Calculated properties

NbNi₅Zn₄ (P4/mmm) was studied in r²SCAN, where its L* value equals 81, its CIELAB red-green coordinate a* equals 0.00, its CIELAB b* (+ yellow, − blue) equals 10 and its colour coordinate C* (CIELAB) equals 10.